{"compound": "monoclinic Mg6O5Se", "space_group": "C2/m, no. 12", "method": "HSE06+BSE", "n_BSE(589 nm)": 2.074}